First-principles data

Formula; Symmetry; System; Theory; Remark; Result
Ta2AlC; P63/mmc; Mg on Al's site; PBEsol on r2SCAN geometries; not checked against measurements; solution energy (against bulk Mg and bulk Al) 0.94 eV
amorphous In-Ga-Zn oxide (In:Ga:Zn = 1:4:1); -; "Ga atom (bonded to 5 O; 3.82 Å from the defect) at an O vacancy (charge +2; the missing O was bonded to 1 Ga and 2 Zn; nearest metals Ga at 2.2 Å, Zn at 2.4 Å, Zn at 2.6 Å, Ga at 3.2 Å and Ga at 3.5 Å)"; HSE06 on r2SCAN geometries; "such values missed their lab check; a learned potential made the glass; includes a lasting rearrangement of the glass"; quadrupole coupling C_Q of ⁷¹Ga 19.6 MHz